Simulation summary

Crystal; Theory; Remark; F–V pair migration energy along [1-10] (Ir sites) [eV]; F–V pair migration energy along [33-2] (Ir sites) [eV]; Interstitial F migration energy along [1-10] [eV]; Interstitial F migration energy along [33-2] [eV]
F migration along the fcc Ir Σ11 (113)[1-10] symmetric tilt GB; r2SCAN; this method missed its lab check; 2.18; 2.93; 0.68; 1.50